First-principles data

Q: What does PBEsol+SOC give for the V_Sc^{×} defect (site 4 of 4) in Sc4InGaN6 (space group No. 25) (24-atom cell) (remark: doubtful: the moment doesn't fit the electron count, so bands are partly filled on this k-mesh)?
A: The total magnetization of the cell is 0.636 μ_B, the maximum local spin moment is 0.172 μ_B and the largest magnitude of the atomic orbital moment μL is 0.000 μ_B.